Computed values

Compound  Method  Result
P4/mbm Ta3B2(100) on Fm-3m Rb2Te(110)  r2SCAN+rVV10  shortest distance across 2.82 Å; interface dipole 2.01 eV
P63/mmc Mg(0001) on F-43m InP(111)B  r2SCAN+rVV10  shortest distance across 2.54 Å; interface dipole -1.53 eV
film of CdGeAs$_{2}$(100) on ZnGa$_{2}$O$_{4}$(100)  r2SCAN+rVV10  shortest distance across 1.81 Å; interface dipole -1.02 eV
Pm-3m HfRu(110) on I41/amd YVO4(100)  r2SCAN+rVV10  shortest distance across 2.04 Å; interface dipole -0.123 eV
Fm-3m Pd(111) on P212121 BaGeO3(001)  r2SCAN+rVV10  shortest distance across 2.15 Å; interface dipole 1.93 eV
Im-3m Ta(110) on R-3m CaGa2As2(11-20), fit 2  r2SCAN+rVV10  shortest distance across 2.55 Å; interface dipole 1.33 eV
Cmc21 SrBi2Ta2O9(100) on I-4 Cu2ZnSnS4(100)  r2SCAN+rVV10  shortest distance across 1.94 Å
R-3m SrSn2As2(0001) on I222 Ag2BaSnS4(100)  r2SCAN+rVV10  shortest distance across 3.13 Å; interface dipole -0.499 eV